Calculated properties

Lu2CoIn3 (P6_3/mmc), -1.2% [0001] uniaxial strain | DFT-PBEsol | density of states within about 0.4 eV of the Fermi level: 0.682 states/eV per atom | largest spin moment on one atom: 0.034 μB | energy relative to the unstrained cell: 1.570 meV/atom | uniaxial stress, positive in tension: -1.940 GPa
hcp Cu, biaxial ε∥ = +0.8%, (0001) plane | GFN1-xTB (tight binding) (remark: without LO-TO splitting) | highest zone-center phonon frequency: 150 cm-1